Calculated properties

zinc-blende SiC, C-B pair (C_Si–B_Si), 3C polytype, charge 0, spin 1/2, about Cs symmetry, nucleus: C with 4 C at 1.57 to 1.68 Å, part of the defect, 1.57 Å from the atom with the most spin | hybrid DFT (HSE06) | ¹³C hyperfine tensor eigenvalue with the smallest absolute value: -22.4 MHz | ¹³C hyperfine principal value A_2 (intermediate in magnitude): -24.1 MHz | ¹³C hyperfine tensor eigenvalue with the largest absolute value: -24.9 MHz | core contribution to A_iso(¹³C): 2.71 MHz
cubic diamond (C), vacancy-Be pair (Va_C–Be_C), charge +1, spin 1/2, about Cs symmetry, nucleus: C with 3 C at 1.50 to 1.51 Å, 4.1 Å from the atom with the most spin | hybrid DFT (HSE06) (remark: may not be the lowest state of this charge) | ¹³C hyperfine tensor eigenvalue with the smallest absolute value: 40.1 MHz | ¹³C hyperfine principal value A_2 (intermediate in magnitude): 41.5 MHz | ¹³C hyperfine tensor eigenvalue with the largest absolute value: 121 MHz | core contribution to A_iso(¹³C): -30.4 MHz